{"compound": "free-standing fluorite-type CeO2 (Fm-3m) nanosheet with (111) faces and 5 cation layers", "system": "each surface carrying 5 added H2O per 51 Å²", "method": "r2SCAN+rVV10", "remark": "not checked against measurements", "mean cation–O bond length for 3-coordinate O at the surface [Å]": 2.28, "average Bader charge of 3-fold coordinated surface O [e]": -1.15, "mean cation–O bond length for 4-coordinate O at the surface [Å]": 2.35, "average Bader charge of 4-fold coordinated surface O [e]": -1.18, "mean OH–cation bond distance for surface OH with 1 cation neighbour [Å]": 2.47, "average Bader charge of surface OH bonded to 1 cation [e]": -0.69}
{"compound": "unsupported 3-cation-layer (111) slab cleaved from ferroelectric o-Hf0.5Zr0.5O2 (Pca21)", "system": "polar axis along c, alternating Hf and Zr planes, 4 H2O adsorbed per 45 Å² surface cell on each side", "method": "r2SCAN+rVV10", "remark": "not checked against measurements", "mean d(M–O_3c) at the P⁺ surface [Å]": 2.12, "mean Bader charge of 3-coordinate oxygen at the positively polarised face [e]": -1.32, "mean d(M–O_4c) at the P⁺ surface [Å]": 2.20, "mean Bader charge of 4-coordinate oxygen at the positively polarised face [e]": -1.34, "average length of the bond from OH to its 1 coordinating metal ion at the positive polar termination [Å]": 2.13, "mean Bader charge on OH bonded to 1 cation at the positive polar face [e]": -0.71}